We ran r2SCAN+D4 on α-arsenic tritelluride in C2/m and found that its total magnetic moment per atom is 0.00 μB per atom.

We ran r2SCAN+rVV10 on lanthanum nickel iodide (La2Ni2I) in P2_1/m and found that its heat of formation is -0.78 eV atom⁻¹.

We ran r2SCAN with independent particles and G0W0's gap, at 589 nm on Li2Tl2SiO4 in C2 (gap: G0W0, wavelength: 589, thickness: 500) and found that its refractive index n at 589 nm (below the direct band gap) is 1.97 and its refractive-index anisotropy Δn at 589 nm (when below the direct energy gap) is 0.099.

When HgCrO4 in Imma (no spin) is calculated with r2SCAN+rVV10, the heat of formation is -1.32 eV atom⁻¹.